DFT results

r2SCAN gives tetragonal LiBa₁₆Ag₇Sc₈O₃₂(110) in I4/mmm a surface energy σ of 0.9 J/m^2.

r²SCAN+rVV10 gives PdRh2Se4 in Fd-3m a mean atomic volume of 20 A^3/atom.

r2SCAN predicts that tetragonal TaMnPt₂(213) in I4/mmm has a surface energy σ of 2.3 J/m^2.

r2SCAN gives monoclinic Ba₃HfTa₄O₁₅ in Pc a mean atomic volume of 14 A^3/atom.

B3LYP gives triclinic Pb₇GaZr₈O₂₄ in P1 a theoretical band gap of 2.1 eV.

r²SCANh predicts that tetragonal Ga₁₆Ge₈TeS₇ in I4̄ has a theoretical band gap with SOC of 1.41 eV, a density ρ of 4.73 g/cc and a formation energy with respect to competing phases of 19 meV atom⁻¹.

RPBE predicts that the (0001) surface of NdDy in R3m has an energy of hydrogen adsorption with the revised Perdew–Burke–Ernzerhof (RPBE) functional of -0.71 eV.

HSE06 predicts that rhombohedral MgZnTeSe in R3m has a theoretical band gap of 2.5 eV.